Calculated properties

a single Os adatom on Ag(111) / r²SCAN+rVV10 / d(ad–Ag), shortest, most stable site: 2.66 Å / elevation above the unadsorbed surface's outermost atom at the energetically lowest site: 1.97 Å / atoms-in-molecules (AIM) charge at the lowest-energy site: -0.03 e / Hirshfeld spin moment (absolute value) of the adsorbed atom at its global-minimum adsorption site: 3.03 Bohr magnetons / E$_{hcp}$ − E$_{fcc}$: 0.024 eV